Simulation summary

Q: What does PBEsol give for substitutional Si (Ir site) at the 1/2⟨110⟩ dislocation of 60° character in Ir (Fm-3m) (slip vector 1/2⟨110⟩ on (111), line sense along ⟨110⟩, one defect per 8.1 Å of dislocation length)?
A: The shortest interatomic distance to Si in the bulk crystal is 2.67 Å and the Löwdin charge of Si in the bulk is -0.21 e.

Task: estimate the transition-state theory on optB88-vdW//r2SCAN+rVV10 result for MoCl5 adsorbed on a full inhibitor layer of dichlorodimethylsilane (bound by SiMe2Cl2 + H* → SiC2H6Cl* + HCl; 2.6 per nm²) on amorphous Si3N4 with surface densities of 4.3 NH2 and 4.3 NH per nm² (supercell area of 1.16 nm²) (remark: not checked against measurements; its electronic state is in doubt; one patch of a glass that a learned potential made; the slab has a lower form; with estimated vibrations).
Answer: activation energy for molecular desorption from the Arrhenius equation at 400 °C 0.64 eV, base-10 logarithm of the rate constant for desorption of the intact molecule in s⁻¹ at 250 °C 10.4, base-10 logarithm of the rate constant for desorption of the intact molecule in s⁻¹ at 400 °C 11.8 and base-10 logarithm of the rate constant for desorption of the intact molecule in s⁻¹ at 550 °C 12.6

Task: estimate the PBEsol on r2SCAN+rVV10 geometries result for the 3-cation-layer rutile (P42/mnm) TiO2(100) slab in vacuum (nothing adsorbed on either face) (remark: not checked against measurements).
Answer: surface energy (mean of both faces) 0.9 J m⁻² and magnitude of the vacuum-level offset between the two faces 0.00 eV

Task: estimate the r2SCAN+rVV10 result for the etch step (*Si)2(*SiH)SiH + HF(g) → (*Si)2(*SiH)SiF + H2(g) (HF replacing H) on Si(100)-(2×1), with one H on each dimer atom (1.18 nm² cell).
Answer: d(Si–F) of the new bond in the product 1.61 Å

Q: What does r2SCAN+rVV10 give for (0001)-oriented wurtzite Al0.67Sc0.33N between shorted (110)-oriented molybdenum electrodes (8 cation planes thick, ordered alloy with zigzag chains of the rarer cation, bcc Mo strained to fit the film, abrupt single-domain model, with 1 N added for each outermost cation at its top interface, polarized away from the top interface, at the interface that the polarization points away from) (remark: not checked against measurements; an electrode reconstructed)?
A: The areal density of N(film)–Mo(electrode) contacts is 57.9 per nm², the closest N(film)···Mo(electrode) contact is 1.94 Å, the mean separation of film N and electrode Mo atoms in contact across the interface is 2.09 Å, the areal density of Al(film)–Mo(electrode) contacts is 8.4 per nm², the closest Al(film)···Mo(electrode) contact is 2.65 Å and the mean separation of film Al and electrode Mo atoms in contact across the interface is 3.07 Å.

Q: What does B2GP-PLYP-D3(BJ)//ωB97X-D3(BJ) give for the gas-phase dissociative electron attachment e⁻ + AlMeBr → AlBr + CH3⁻ (remark: not checked against measurements)?
A: The thermodynamic threshold energy at 0 K is 1.49 eV.

Task: estimate the BEEF-vdW on rev-vdW-DF2 geometries result for an ordered monolayer of the phosphonic acid C2H7O3P (R-PO(OH)2 → RPO3H* + ½ H2, R = ethyl) on clean ruthenium (0001) surface (Γ = 3.17 molecules nm⁻², 1/cell) (remark: not checked against measurements).
Answer: SAM formation energy per molecule vs the unfunctionalized surface and gas-phase precursor (negative if exothermic) -1.56 eV and WF of the uncoated surface 5.23 eV

Task: estimate the HSE06 ΔSCF result for an O atom (bonded to 2 Si at 1.62 Å with an angle of 152°; 5.4 Å into the amorphous SiO2 from the interface) in a stack of model of the nitrided Si(110)–SiO2 interface (remark: atoms' shifts narrowly missed their lab check; one small model of the interface).
Answer: oxygen 1s binding energy minus its average over the interior of the amorphous SiO2 layer 0.01 eV

Task: estimate the r2SCAN result for interstitial nickel (Ni(i)) diffusion in baddeleyite-type HfO2 (path: the lowest for long-range travel within one plane, charge 0) (remark: not checked against measurements).
Answer: migration energy ΔEm 1.84 eV, migration volume ΔVm = ∂Em/∂P 8.1 Å^3, strain derivative of the migration barrier for biaxial strain in the (001) plane (tensile positive) -118 meV/% and strain derivative of the migration barrier for uniaxial stress along [100] (tensile strain positive) -77 meV/%

Task: estimate the harmonic transition-state theory on rev-vdW-DF2 result for the reaction C6H6* → cyclo[CCHCHCHCHCH]* + H* on Al-terminated Al3Ti(110) (remark: this method missed its lab check on barriers).
Answer: log10 k_fwd (s⁻¹) at 200 °C -0.9, log10 k_fwd (s⁻¹) at 300 °C 1.4, log10 k_fwd (s⁻¹) at 400 °C 3.1, base-10 logarithm of the per-site reverse rate constant in s⁻¹ at 300 °C and unit coverages 5.0 and log₁₀ of the surface reaction probability per collision from the gas phase at 300 °C -9.6

Q: What does r2SCAN give for an O atom (bonded to 3 In; 3.72 Å from the defect) at an O vacancy (charge +2; the missing O was bonded to 3 In; nearest metals In at 1.7 Å, In at 2.3 Å, In at 2.4 Å, In at 3.1 Å and In at 3.3 Å) in In-Ga-Zn oxide (amorphous, 10:1:1 metal atomic ratio) (remark: such values missed their lab check; a learned potential made the glass; includes a lasting rearrangement of the glass)?
A: The ¹⁷O quadrupolar coupling constant C_Q is 5.30 MHz and the EFG tensor asymmetry is 0.38.

Q: What does optB88-vdW//rev-vdW-DF2 give for CFO* dissociation to CF* + O* at the (0001) surface of cobalt (remark: the same calculation in rev-vdW-DF2 missed its lab check)?
A: The ETS − EIS, with the adsorbed reactant as initial state is 0.96 eV.